DFT results

Q: What does HSE06+BSE give for trigonal InScK₂O₄ (P3̄m1, no. 164) (periodic 1/1 multilayer)?
A: The reflectance at 589 nm is 11.30 % and the index of refraction at 589 nm is 2.013.

Q: What does PBEsol+DMFT give for monoclinic RhIrSi₂ (P2₁/m, no. 11) (periodic 1/1 multilayer)?
A: The calculated band gap is 0.0 eV.

Task: estimate the DFT-PBEsol result for orthorhombic W₆CrV (Pmmn, no. 59) (periodic 2/2 multilayer).
Answer: density of states within about 0.4 eV of the Fermi energy 0.526 states/eV per atom

Task: estimate the SCAN+rVV10 result for rhombohedral HgAsP (R3m, no. 160).
Answer: calculated band gap 0.3 eV

Task: estimate the r2SCAN-L result for A15 RhNb₃ (remark: doubtful: it includes the strain energy of another functional's geometry).
Answer: heat of formation -0.3 eV per atom

Q: What does SOGGA give for TaTiSi4 (P2/c) (2 + 2 superlattice)?
A: The density of states within about 0.4 eV of the Fermi energy is 0.281 states/eV per atom.

Q: What does DFT-HSE06 give for trigonal MnCuNaTeSe (P3m1, no. 156) (periodic 1/1 multilayer)?
A: The ρ_calc is 4.857 g/cm3, the mean nearest-neighbour distance is 2.734 Å, the unit cell dimension a is 4.287 Å, the unit cell dimension c is 7.477 Å, the avg. distance from Te to its 4 NNs is 2.648 Å and the avg. distance from Se to its 4 NNs is 2.633 Å.

Q: What does DFT-HSE06 give for tetragonal CrLuO₄ (I4₁/amd, no. 141)?
A: The net spin moment is 0.2 Bohr magnetons per atom.

Q: What does DFT-HSE06 give for orthorhombic ordered Cs₀.₅Rb₁.₅PtBi₂ (Amm2, no. 38)?
A: The heat of formation is -0.5 eV per atom.

Q: What does DFT-PBEsol give for rhombohedral NiAuO₂ (R3̄m, no. 166)?
A: The net spin moment is 0.2 Bohr magnetons per atom.

Measurements on GeSe2 (phase not stated) find a formation enthalpy of -93.2 kJ/mol (single crystal, 298.15 K, mean of two discrepant calorimetric methods, uncertainty 12 kJ/mol, fluorine combustion).
Q: What does r2SCAN+D3(BJ) give for GeSe2 (P42/nmc)?
A: The heat of formation is -0.3 eV per atom.

Task: estimate the OFR2 result for rhombohedral RuFeSrBaO₆ (R3̄m, no. 166) (periodic 2/2 multilayer).
Answer: density of states within about 0.4 eV of the Fermi energy 0.451 states/eV per atom, spin polarization ratio near the Fermi energy 52.07 % and largest atomic spin magnetic moment 3.835 μB

Q: What does optB86b-vdW give for orthorhombic IrNiGe₂ (Pmc2₁, no. 26) (periodic 1/1 multilayer)?
A: The volume is 15 Å³ per atom.

Q: What does rSCAN give for rhombohedral MoNbSe₄ (R3m, no. 160) (periodic 1/1 multilayer)?
A: The density of states within about 0.4 eV of the Fermi energy is 0.390 states/eV per atom.

Task: estimate the DFT-PBEsol result for orthorhombic CoW (Pmma, no. 51).
Answer: heat of formation 0.0 eV per atom

Task: estimate the PET-OMat-S (machine-learned potential) result for HfZrIn6 (P4/nmm) (2 + 2 superlattice).
Answer: volume 23 Å³ per atom

Q: What does SG4 give for orthorhombic CuAlPd₂ (Pmmm, no. 47) (periodic 3/3 multilayer)?
A: The calculated band gap is 0.0 eV.

Q: What does BEEF-vdW give for orthorhombic Co₂IrMo (Ama2, no. 40) (remark: doubtful)?
A: The volume is 13 Å³ per atom.

Q: What does DFT (LDA) give for orthorhombic Ga₄ScHf (Pmma, no. 51) (periodic 2/2 multilayer)?
A: The density of states within about 0.4 eV of the Fermi energy is 0.341 states/eV per atom.

Q: What does DFT-PBEsol give for SrY2H8 (P4/mmm)?
A: The heat of formation is -0.4 eV per atom.

Task: estimate the DFT-r2SCAN result for orthorhombic CuBaAs (Cmcm, no. 63).
Answer: volume 30 Å³ per atom

Q: What does MACE-MPA-0+D3(BJ) (machine-learned potential) give for monoclinic Nb₂LuYO₈ (C2, no. 5) (periodic 1/1 multilayer)?
A: The elastic-constant Debye temperature TD is 463.3 K.

Task: estimate the DFT-r2SCAN result for monoclinic ordered K₀.₅Na₀.₅InAs (Cm, no. 8) (periodic 1/1 multilayer).
Answer: heat of formation -0.5 eV per atom

Q: What does SevenNet-l3i5 (machine-learned potential) give for trigonal SnInSrH (P3m1, no. 156)?
A: The volume is 26 Å³ per atom.